DFT results

Calculations on the neutral point defect V_Ga in Cu2MnGaSe4 in No. 121 (32-atom cell) with r2SCAN meta-GGA yield a mean density of states in a window of roughly ±0.4 eV centred on EF of 0.470 states/eV per atom, a spin polarization ratio near the Fermi energy of 52.92 %, a net spin magnetic moment per cell of 13.01 μ_B and a largest atomic spin magnetic moment of 4.234 μ_B.